{"formula": "A15 SnV3", "sg": "Pm-3n, cubic", "xc": "HSE06", "density of states within about 0.4 eV of the Fermi level [states/eV per atom]": 0.884}